First-principles data

With a mean-field microkinetic model on r²SCAN+rVV10//rev-vdW-DF2 (worse than guessing on published processes), we obtain for Mo thermal ALD on Mo(110) with MoO$_{2}$Cl$_{2}$ as the precursor and Zn(C$_{2}$H$_{5}$)$_{2}$ as the co-reactant (doses: 10 Pa for 2 s then 100 Pa for 10 s, with 5 s purges) (remark: this model missed its lab check; saturation is unsure, as dense layers rebuild the surface; no growth of Mo, with solid MoO2 favoured; that may be false, as this functional puts deposition too far uphill; not yet steady; the outcome rests on a by-product's vapour pressure, which is very unsure) a net areal density of Mo atoms added per cycle at 200 °C of 0.00 atoms/nm². Calculations on Mo$_{3}$Si thermal ALD with alternating Mo(C$_{6}$H$_{6}$)$_{2}$ and SiH$_{4}$ pulses, Mo(C$_{6}$H$_{6}$)$_{2}$ first, on Si-terminated Mo$_{3}$Si(110) (doses: 10 Pa for 2 s then 100 Pa for 10 s, with 5 s purges) with a mean-field microkinetic model on rev-vdW-DF2 (worse than guessing on published processes) (remark: this model missed its lab check; the model has no sink for the precursor's carbon, so any that stays limits growth; no growth of Mo3Si, with solid SiC favoured; that may be false, as this functional puts deposition too far uphill; the lack of growth may be false, as a ligand can't leave in the model) yield a net areal density of Mo atoms added per cycle at 100 °C of 0.00 atoms/nm² and a net areal density of Si atoms added per cycle at 100 °C of 0.00 atoms/nm². Calculations on thermal ALD of MoSi2 on Si-terminated tetragonal MoSi2(112) from MoI4, then SiH4 (doses: 10 Pa for 2 s then 100 Pa for 10 s, with 5 s purges) with a mean-field microkinetic model on rev-vdW-DF2 (worse than guessing on published processes) (remark: this model missed its lab check; growth from the precursor alone may be false; saturation is unsure, as dense layers rebuild the surface; self-limited growth; the amount may depend on the film's assumed reach) yield a net areal density of Mo atoms added per cycle at 300 °C of 12 atoms/nm² and a net areal density of Si atoms added per cycle at 300 °C of 25 atoms/nm².